DFT results

[r²SCAN] SrMg2InGe (space group I4mm, no. 107), (101) facet, Sr termination above Mg: work function = 2.1 eV
[r2SCAN with HSE06 band edges] CaY2O4 (space group Cmcm, no. 63), vacancy on the Y sublattice, under the most favorable growth conditions for the defect (remark: further charges may be stable): formation energy with Fermi level at valence band top (charge +3) = 2.30 eV, formation energy with Fermi level at valence band top (charge +2) = 2.66 eV, formation energy with Fermi level at valence band top (charge +1) = 3.58 eV, formation energy with Fermi level at valence band top (charge 0) = 4.70 eV, formation energy with Fermi level at valence band top (charge -1) = 6.14 eV, formation energy with Fermi level at valence band top (charge -2) = 6.70 eV